1. substitutional S on one Si site 0.4 Å below the Si-terminated TaSi2(10-12) surface: r2SCAN+rVV10 on rescaled rev-vdW-DF2 geometries (remark: the same calculation in rev-vdW-DF2 missed its lab check on pure metals) formation energy of substitutional S on the Si site relative to H2S(g) − H2(g) and Si(s) -1.23 eV, impurity segregation energy, E(this site) − E(same site type 4.2 Å deep) -2.00 eV
2. amorphous InGaZnO4 (cooled at 3 K/ps), In atom (neighbours O at 2.07, 2.10, 2.11, 2.16 and 2.17 Å; nearest metal Zn at 3.01 Å; 4.92 Å from the defect) at an O vacancy (charge +1; the missing O was bonded to 2 In and 1 Ga; nearest metals Ga at 1.7 Å, In at 1.9 Å, In at 2.4 Å, Zn at 3.2 Å and Zn at 3.3 Å): LAK on r2SCAN geometries (remark: not checked against measurements; a learned potential made the glass; the isotropic part lacks core polarization; this form is never the stable one in HSE06) isotropic part of the ¹¹⁵In hyperfine tensor 40.1 MHz, A_min(¹¹⁵In) (hyperfine principal value of smallest magnitude) 35.1 MHz, ¹¹⁵In HFCC (intermediate-magnitude principal component) 36.1 MHz, ¹¹⁵In A-tensor principal value (largest by absolute value) 49.0 MHz
3. gaseous ZnClI, name: chloroiodozinc: PBE0-D3(BJ)//ωB97X-D3(BJ) (remark: not checked against measurements) adiabatic ionization energy (AIE) 9.92 eV, adiabatic electron affinity 1.27 eV
4. *SiHCl → *SiCl + *H over Ni(111): optB88-vdW//rev-vdW-DF2 (remark: not checked against measurements) reaction energy for separately adsorbed reactants and products -0.62 eV
5. gaseous TaCl4(OSiH3), name: tetrachloro(siloxo)tantalum: r2SCAN-D4//ωB97X-D3(BJ) (remark: not checked against measurements) IP_vert 10.20 eV, adiabatic ionization energy (AIE) 9.65 eV, EA (vertical) 1.75 eV, adiabatic electron affinity 2.07 eV, negative-ion vertical detachment energy 2.42 eV
6. Ni_6 cluster on the clean m-HfO2(-111) surface, lowest-lying isomer found, unreacted with the support: r2SCAN+rVV10 (remark: this method missed its lab check; rests on an intact structure that is metastable against reacting with the surface; the program warned about an electronic state) detachment energy of one atom to an isolated adatom 1.54 eV
7. amorphous Al2O3 with 7.2 OH/nm², reaction O-[C4H12NSi]* + MoF6 → O-MoF5* + [C4H12NSi]F at a full inhibitor layer of bis(dimethylamino)dimethylsilane (bound by SiMe2(NMe2)2 + H* → SiC4H12N* + C2H7N; 1.8 per nm²), 1.11 nm² of surface per supercell: rev-vdW-DF2//r2SCAN+rVV10 (remark: not checked against measurements; one patch of a glass that a learned potential made; the slab has a lower form) energy of the adsorbed products relative to the separated reactants -1.23 eV, energy of the separated products relative to the separated reactants -0.62 eV
8. yttrium-doped ZrO2 in the polar Pca2_1 phase, Y on 12.5% of cation sites with compensating V_O on 3.12% of O sites, one Zr28Y4O62 quasi-random supercell as a single-domain (111) film, equibiaxial strain of 0%, Voigt axes set with 1 on the long axis and 3 on the polarization vector counted from the fluorite structure: PBEsol (remark: not checked against measurements; a more distorted form of the stress-free polar phase is lower) C11 327 GPa, C22 351 GPa, C33 363 GPa, C23 129 GPa, C13 115 GPa, C12 138 GPa
9. Si(110) slab with one H adsorbed on each Si atom of the top layer, reaction Si-H* + SiHCl3 → Si-SiCl3* + H2, supercell area 1.25 nm², p_gas = 10 Pa: transition-state theory on optB88-vdW//r2SCAN+rVV10 (remark: r2SCAN+rVV10 missed its lab check on sticking probabilities; with estimated vibrations) log10 of the rate constant from the adsorbed state in s⁻¹ at 250 °C -12.8
10. clean Ru(0001) compared with amorphous SiO2 with an OH density of 4.1 nm⁻², initial uptake of RuO4 after the inhibitor iodoethane (100 Pa; a layer with a one-molecule gap in each cell wherever it stays), precursor pressure of 10 Pa: transition-state theory on r2SCAN+rVV10 (no better than guessing on published processes) (remark: this method missed its lab check on sticking probabilities; first steps on ideal surfaces, not a film's selectivity; one patch of a glass that a learned potential made; the limits are for a further step that takes 1 s or no time; the slab has a lower form; this approach missed its lab check on selectivity; uptake on Ru(0001) may be too high) lower limit of log10 of the uptake-rate ratio Ru(0001)/SiO2 at 150 °C 11.3, lower limit of log10 of the uptake-rate ratio Ru(0001)/SiO2 at 250 °C 10.0, lower limit of log10 of the uptake-rate ratio Ru(0001)/SiO2 at 350 °C 9.1, upper estimate of log10 of the uptake rate on Ru(0001) relative to SiO2 at 150 °C 23.4, upper estimate of log10 of the uptake rate on Ru(0001) relative to SiO2 at 250 °C 22.0, upper estimate of log10 of the uptake rate on Ru(0001) relative to SiO2 at 350 °C 21.1
11. Cl_S defect in a free-standing 2H-WS2 monolayer: r2SCAN+rVV10 + SOC (remark: such values missed their lab check) transition level ε(+/0) measured from the VBM 1.07 eV, transition level ε(+/0) measured down from the CBM 0.65 eV, defect level ε(+1/0) with respect to the vacuum level -4.66 eV, transition level ε(0/-) measured from the VBM 1.92 eV, transition level ε(0/-) measured down from the CBM -0.21 eV, defect level ε(0/-1) with respect to the vacuum level -3.80 eV
12. 4H-SiC:N (P63mc, [N] = 1.0×10²¹ cm⁻³, 2.08% of C sites), charge-neutral periodic doping, quasicubic site bonded to 4 silicon atoms, cell fixed to the undoped r2SCAN lattice, dopant site symmetry 3m, no spin-orbit interaction: TASK on r2SCAN geometries (remark: not checked against measurements; another form is close in energy, and other methods may prefer it) EF − EC 0.396 eV